Computed values

According to HSE06 hybrid DFT, tetragonal Al2Ir3Ta (No. 123) has a c33 of 467.7 GPa, a c44 of 159.7 GPa, a Poisson's ratio (Hill) of 0.264, a longitudinal acoustic velocity (polycrystalline average) of 5.503 km/s, an isotropic aggregate VS of 3.116 km/s and a θD from elastic constants of 427.4 K.